orthorhombic TlBr (thallous bromide) (space group Cmcm, orthorhombic)
functional: PBE
magnetic moment: 0.0 μB/atom